BaF2 in Fm-3m, fluorite-type structure, in tension along [100], other stresses relaxed; r²SCAN (remark: past the first instability in r2SCAN); strain energy (at 47.5% tensile strain): 898.5 meV/atom; strain energy (at 50% tensile strain): 983.7 meV/atom; strain energy (at 52.5% tensile strain): 1070.1 meV/atom; strain energy (at 55% tensile strain): 1157.4 meV/atom; strain energy (at 57.5% tensile strain): 1245.3 meV/atom
NbAl<sub>3</sub> in No. 139, D0₂₂ structure, uniform hydrostatic tensile loading; r²SCAN; strain energy (at 0.8% mean linear strain): 3.8 meV/atom; strain energy (at 2% mean linear strain): 22.9 meV/atom; strain energy (at 4% mean linear strain): 86.0 meV/atom; strain energy (at 6% mean linear strain): 182.1 meV/atom; strain energy (at 8% mean linear strain): 305.1 meV/atom; strain energy (at 10% mean linear strain): 449.5 meV/atom
TiO<sub>2</sub> in No. 136, rutile-type, (110)[001] shear, all other stress components relaxed; r²SCAN (remark: past the first instability in r2SCAN); strain energy (at 24.5% shear strain): 227.9 meV/atom; strain energy (at 26.2% shear strain): 255.3 meV/atom; strain energy (at 28% shear strain): 281.7 meV/atom
RhSi in No. 198, B20 structure, uniaxial tension along [100]; r²SCAN; strain energy (at 6.2% tensile strain): 25.3 meV/atom; strain energy (at 7.5% tensile strain): 32.1 meV/atom